First-principles data

MACE-MPA-0 (machine-learned potential) gives NiCo2IrSi4 [Pm] (remark: doubtful: it relaxed to a cell whose proportions differ from the given one's by over 8%) a lowest zone-center optical phonon frequency (negative if imaginary) of 113.7 cm-1.

MACE-MPA-0+D3(BJ) (machine-learned potential) gives tetragonal rutile SnO2 a lowest zone-center optical phonon frequency (negative if imaginary) of 99.12 cm-1.

LDA gives S [P3_121] (remark: doubtful: it relaxed to a cell whose proportions differ from the given one's by over 8%) a lowest zone-center optical phonon frequency (negative if imaginary) of 168.9 cm-1.

PBE+D3(BJ) predicts that AuLi2Ge [F-43m] (in the Li2AuSn lattice) has a lowest zone-center optical phonon frequency (negative if imaginary) of 91.77 cm-1.

revPBE+D3(BJ) predicts that ordered Hg0.5Zn0.5Te [P-4m2] has a lowest zone-center optical phonon frequency (negative if imaginary) of 18.02 cm-1.

PBEsol gives CuTh2 [I4/mcm] a lowest zone-center optical phonon frequency (negative if imaginary) of 35.65 cm-1.

SevenNet-l3i5 (machine-learned potential) predicts that PdCo2Fe [P2/m] has a lowest zone-center optical phonon frequency (negative if imaginary) of -69.98 cm-1.

PET-OMat-S (machine-learned potential) predicts that Sn2Ag3Ni3 [Pm] has a lowest zone-center optical phonon frequency (negative if imaginary) of 50.71 cm-1.

PET-MAD-S 1.6 (machine-learned potential) predicts that CdRbF3 [Pm-3m] (in the RbZnF3 lattice) has a lowest zone-center optical phonon frequency (negative if imaginary) of -65.64 cm-1.

LDA predicts that a freestanding sheet of GaSe (biaxial in-plane strain ε = +1%) has a lowest zone-center optical phonon frequency (negative if imaginary) of 53.86 cm-1.

PBEsol gives SnPbS2 [P4/nmm] (on the lattice of SnPbSe2) a lowest zone-center optical phonon frequency (negative if imaginary) of -87.97 cm-1.

SevenNet-0 (machine-learned potential) predicts that ScBN2 [R-3m] has a lowest zone-center optical phonon frequency (negative if imaginary) of -753.7 cm-1.